Q: What does r²SCAN give for monoclinic NaSbS2 (C2/c)?
A: The crystal cohesive energy is 3.19 eV atom⁻¹.